Computed values

crystal & symmetry & case & functional & remark & formation enthalpy [eV] \\
\hline
In2Ga4AlAs7 & R3m & neutral In-on-Al antisite, 56-atom cell, from the pure elements & MS1 & doubtful: it includes the strain energy of another functional's geometry & 0.80 \\
La3Pt2Si4 & C2/m & neutral Pt-on-Si antisite (next to 2 Pt and 1 Si), 27-atom cell, from the pure elements & OFR2 & doubtful: it includes the strain energy of another functional's geometry & 0.20 \\